Computed values

V_Rh^{×} in Ta3V3Rh2 (R32) (32 atoms per supercell, pure elements as reference) was studied in r²SCAN+SOC, where its formation energy E_f equals 5.1 eV.

Within rev-vdW-DF2, Te_Se^{×} (site 2 of 4) in ordered Hf0.5Zr0.5SeTe (P3m1) (simulation box of 48 atoms) is found to have a D(E) averaged from about 0.4 eV below to about 0.4 eV above EF of 0.244 states/eV per atom.